DFT results

formula  symmetry  case  experiment  functional  remark  formation enthalpy [eV atom⁻¹]
rhombohedral GaAl3O6  R-3, rhombohedral  R-3 ordering, 12% unlike pairs  -  MACE-MPA-0 (machine-learned potential)  -  -2.87
monoclinic MoPdSi2  P21, monoclinic  -  -  DFT-PBEsol  -  -0.49
monoclinic PtLiAu2  P2/m, monoclinic  -  -  MACE-MPA-0 (machine-learned potential)  -  -0.28
tetragonal Ta2Te  P4/nmm, tetragonal  -  -  SCAN  doubtful: it includes the strain energy of another functional's geometry  -0.20
Ti2MoGeSi5  Cm  -  -  PET-OMat-S (machine-learned potential)  -  -0.38
tetragonal HfGeO4  P-4m2, tetragonal  -  -  DFT-PBE  -  -2.27
tetragonal Ti2WAl9  P4/mmm, tetragonal  -  -  DFT-r2SCAN  doubtful: it includes the strain energy of another functional's geometry  -0.26
hexagonal SiC  P-6m2, hexagonal  -  SiC (phase not stated): formation enthalpy = -65.3 kJ/mol, or -0.338 eV/atom (298 K)  DFT-PBEsol  -  0.96
beta-quartz GeO2  -  -  GeO2 (hexagonal, P3121): formation enthalpy = -132.2 kcal/mol (298 K)  DFT-PBEsol  -  -1.55
orthorhombic NiCu3Al4  Pmmm, orthorhombic  -  -  PET-OMat-S (machine-learned potential)  -  -0.31
trigonal ZrHfMo4N6  P-3m1, trigonal  -  -  SevenNet-0 (machine-learned potential)  -  -0.76
tetragonal Al3Ti2N3O4  I-4m2, tetragonal  -  -  DFT (LDA)  -  -1.71
PdAu7  Fm-3m  -  -  DFT-PBE  -  -0.04
CuGaSn2O6  R3  -  -  SevenNet-0 (machine-learned potential)  -  -1.41
monoclinic W4Mo3  C2/m, monoclinic  -  -  DFT-PBEsol  -  0.00
rhombohedral Ta3MoSe6  R3, rhombohedral  -  -  DFT-PBE  doubtful: it includes the strain energy of another functional's geometry  -0.42